Calculated properties

Ta3W2N5 (Amm2), neutral Ta vacancy (site 3 of 3), 50-atom cell; SOGGA; density of states within about 0.4 eV of the Fermi level: 0.290 states/eV per atom